{"formula": "monoclinic Na2SnMg2Te4", "sg": "C2/m", "xc": "DFT (r2SCAN)", "remark": "without LO-TO splitting", "ω_max(Γ) [cm^-1]": 302}
{"formula": "orthorhombic fluorine", "sg": "Fmmm", "case": "under 2 GPa", "xc": "DFT (LDA)", "remark": "without LO-TO splitting", "ω_max(Γ) [cm^-1]": 967}
{"formula": "orthorhombic BaSeI", "sg": "Immm", "xc": "PET-MAD-S 1.6 (machine-learned potential)", "remark": "without LO-TO splitting", "ω_max(Γ) [cm^-1]": 277}
{"formula": "cubic Lu2NiZn", "sg": "Fm-3m", "xc": "SOGGA", "remark": "without LO-TO splitting", "ω_max(Γ) [cm^-1]": 161}
{"formula": "orthorhombic BaSrCuAs2", "sg": "Cmc21", "case": "under +4.5% shear between [001] and [010]", "xc": "PET-MAD-S 1.6 (machine-learned potential)", "remark": "doubtful: it relaxed to a cell whose proportions differ from the given one's by over 8%; without LO-TO splitting", "ω_max(Γ) [cm^-1]": 220}
{"formula": "monoclinic K2ZnCdSTe2", "sg": "Cm", "xc": "DFT-PBEsol", "remark": "without LO-TO splitting", "ω_max(Γ) [cm^-1]": 340}
{"formula": "hexagonal YHCl2", "sg": "P63/mmc", "xc": "optB88-vdW", "remark": "without LO-TO splitting", "ω_max(Γ) [cm^-1]": 1248}
{"formula": "orthorhombic KLi2P", "sg": "Pmmn", "xc": "PET-OMAD-S+D3(BJ) (machine-learned potential)", "remark": "without LO-TO splitting", "ω_max(Γ) [cm^-1]": 500}
{"formula": "trigonal TlGeSbBr6", "sg": "P312", "xc": "vdW-DF2", "remark": "doubtful: it relaxed to a cell whose proportions differ from the given one's by over 8%; without LO-TO splitting", "ω_max(Γ) [cm^-1]": 166}
{"formula": "triclinic SeICl", "sg": "P1", "xc": "PBEsol+D3", "remark": "without LO-TO splitting", "ω_max(Γ) [cm^-1]": 325}
{"formula": "trigonal Ga5AlN2P4", "sg": "P3m1", "xc": "SG4", "remark": "without LO-TO splitting", "ω_max(Γ) [cm^-1]": 614}
{"formula": "A15 V3Ir", "sg": "Pm-3n", "case": "+2.4% biaxial strain in the (111) plane", "xc": "DFT (r2SCAN)", "remark": "without LO-TO splitting", "ω_max(Γ) [cm^-1]": 328}